{"formula": "Ge-substituted 4H-SiC (P63mc, 2.78% of C atoms replaced, dopant density 1.3×10²¹ cm⁻³)", "case": "periodic array of neutral dopants, site beside 4 Si (quasi-cubic), at the undoped r2SCAN lattice, site symmetry 3m, no spin-orbit coupling", "xc": "HSE06 on r2SCAN geometries", "remark": "not checked against measurements; another form is close in energy, and other methods may prefer it; the valence band edge is ill-defined", "calculated mean energy of the lowest impurity band in the gap (above the valence band edge) [eV]": 0.25, "calculated bottom of the lowest impurity band in the gap (above the valence band edge) [eV]": 0.09, "calculated top of the lowest impurity band in the gap (above the valence band edge) [eV]": 0.72, "filling of the lowest impurity band in the gap [%]": 100, "share on Ge of the lowest impurity band in the gap [%]": 27, "share on Ge's neighbors of the lowest impurity band in the gap [%]": 18}
{"formula": "β-Ga2O3:I (C2/m) with [I] = 1.6×10²¹ cm⁻³ (2.78% of the O sites)", "case": "periodic array of neutral dopants, site beside 3 Ga (1 of them tetrahedral), at the undoped r2SCAN lattice, no spin-orbit coupling", "xc": "TASK on r2SCAN geometries", "remark": "not checked against measurements; forms that distort the whole host were lower; the valence band edge is ill-defined", "calculated mean energy of the lowest impurity band in the gap (above the valence band edge) [eV]": 0.45, "calculated bottom of the lowest impurity band in the gap (above the valence band edge) [eV]": 0.20, "calculated top of the lowest impurity band in the gap (above the valence band edge) [eV]": 0.70, "filling of the lowest impurity band in the gap [%]": 100, "share on I of the lowest impurity band in the gap [%]": 35, "share on I's neighbors of the lowest impurity band in the gap [%]": 5}